Simulation summary

* As3BO12Sc2 [P63/m]: r²SCAN magnetic moment 0.00 Bohr magnetons per atom
* CdSiAs2 [Pna21]: r2SCANh magnetic moment 0.00 Bohr magnetons per atom